Computed values

transition-state theory on rev-vdW-DF2//r2SCAN+rVV10 (no better than guessing on published processes) predicts that the initial uptake of Hf(NO3)4 after the inhibitor (dimethylamino)trimethylsilane (100 Pa; a layer with a one-molecule gap in each cell wherever it stays) on pristine Cu(111) compared to a-SiO2 with a surface OH density of 4.1 per nm² (precursor at 10 Pa) (remark: this method missed its lab check on sticking probabilities; first steps on ideal surfaces, not a film's selectivity; one patch of a glass that a learned potential made; the slab has a lower form; this approach missed its lab check on selectivity; uptake on Cu(111) may be too high; uptake on SiO2 may be too high) has a log10 of the uptake rate on Cu(111) over that on SiO2 (150 °C) of 4.7 and a log10 of the uptake rate on Cu(111) over that on SiO2 (250 °C) of 4.1.